DFT results

Formula; Symmetry; Case; Functional; Result
La2Zn7Ga; P-4m2; neutral point defect V_Zn (site 5 of 5), periodic cell with 30 atoms; r2SCAN+SOC; average DOS within approximately ±0.4 eV of the Fermi level 0.567 states/eV per atom
sudovikovite (platinum diselenide); -; 2D sheet, 2 monolayers; rev-vdW-DF2; ionisation energy 5.11 eV
Rh2PtIn; I4/mmm; -; WC; average DOS within approximately ±0.4 eV of the Fermi level 1.104 states/eV per atom
β-gallium selenide; P63/mmc; point defect Ge_Se, substitution level 1/16; r2SCAN+rVV10; "cell length a 3.793 angstrom; c-axis length 15.82 angstrom; mean dopant–neighbour distance over the 3 closest atoms 2.347 angstrom; volumetric strain based on volume per atom -0.295 %"
Sr2Rh4ZnSn3; C222; point defect Bi_Sn (5-fold site), substitution level 1/9; DFT (PBEsol); average DOS within approximately ±0.4 eV of the Fermi level 0.490 states/eV per atom
MnC2O6; R-3; 2D sheet, 2 monolayers; r2SCAN meta-GGA; net magnetization 0.33 μ_B/atom
Na2AgCl3; I4/mmm; (100) surface, 7.8 Å film; N12-SX; ionisation energy 5.94 eV
CsCrTe2; C2/m; -; r2SCAN meta-GGA; "shear modulus (VRH average) 20.75 GPa; Hill Young's modulus E_H 51.72 GPa; maximum local spin moment 3.410 μB; polycrystalline Poisson's ratio ν (Hill average) 0.246; v_L (polycrystal) 3.337 km/s; transverse sound velocity v_t of the polycrystalline aggregate 1.936 km/s"
MgVO3; Cmcm; (010) surface, film thickness 10.1 Å; HSE06 hybrid DFT; calculated energy gap 3.72 eV
Ni5Ag3; Cmmm; -; DFT-LDA; "average DOS within approximately ±0.4 eV of the Fermi level 1.512 states/eV per atom; DOS spin polarization near E_F -36.70 %; maximum local spin moment 0.414 μB; magnetocrystalline anisotropy per atom (positive favours an easy axis over an easy plane) 0.017 meV per atom; magnetocrystalline anisotropy energy density (positive for an easy axis) 0.228 MJ/m³; orbital contribution to the magnetic moment of the most magnetic element 0.045 μB"
Ba2Pt6AlP; R-3m; -; HSE06 hybrid DFT; calculated energy gap 0.00 eV
SrMg2Bi2; P-1; point defect Na_Sr, substitution level 1/5; DFT (PBEsol); substitutional energy 1.26 eV